B3LYP-D4/C-PCM with no outer waters run on [Ge(HPO4)(OH)4]²⁻(aq), trigonal bipyramidal, singlet, ligand bound by 1 phosphoryl O, protonated at phosphoryl O; ligand, in any protonation state: phosphate finished: bond length from Ge to the ligand's phosphoryl O = 1.953 Å, shortest bond length from Ge to hydroxide = 1.808 Å, longest bond length from Ge to hydroxide = 1.875 Å